Simulation summary

Mg2GdLi (I4/mmm, no. 139), in the unit cell of Mg2GdAg
functional: HSEsol
magnetization M: 0.00 μ_B/atom

Fe4CoSi2 (R-3m, no. 166), in the unit cell of Fe4CoGe2
functional: BEEF-vdW
magnetization M: 1.21 μ_B/atom

Co2CrS4 (I-42m, no. 121)
functional: r2SCAN+rVV10
remark: doubtful
magnetization M: 0.51 μ_B/atom

Zr4TiCrN6 (C2/m)
functional: r²SCAN
magnetization M: 0.17 μ_B/atom

Co6Sn5Al (Cmmm, no. 65)
functional: GGA-PBEsol
magnetization M: 0.33 μ_B/atom

Re3Fe2Co3 (Pm, no. 6)
functional: SOGGA
magnetization M: 0.00 μ_B/atom

K2MnGeF6 (R-3, no. 148), under biaxial strain of +2% in the (0001) plane, other dimensions fixed
functional: GGA-PBEsol
magnetization M: 0.50 μ_B/atom

CoZrO3 (R-3, no. 148)
functional: PBEsol+SOC
magnetization M: 0.60 μ_B/atom

Mn2Ru4SiGe (P4/mmm, no. 123), in the unit cell of Mn2Co4SiGe
functional: MS0
magnetization M: 0.75 μ_B/atom

C10H22MnN4O16P4 (P-1, no. 2)
functional: r2SCAN+rVV10+SOC
magnetization M: 0.09 μ_B/atom

Ni7Ge (P-6m2, no. 187)
functional: HSE
magnetization M: 0.65 μ_B/atom

CuMoFe2Pt4 (P4/mmm, no. 123)
functional: TM
magnetization M: 0.86 μ_B/atom

CuMn2Al3 (P4/mmm, no. 123)
functional: GGA-PBEsol
magnetization M: 0.70 μ_B/atom

Fe5PdNi6 (Cmmm, no. 65)
functional: r²SCAN
magnetization M: 1.56 μ_B/atom

Ba3Ni2O6 (I4/mmm, no. 139)
functional: GGA-PBEsol
magnetization M: 0.16 μ_B/atom

Ba4Fe (Pm-3m, no. 221)
functional: r2SCAN+SOC
magnetization M: 0.45 μ_B/atom